[revTPSS] WVSe4 (space group Cmmm): magnetic moment = 0.17 μB per atom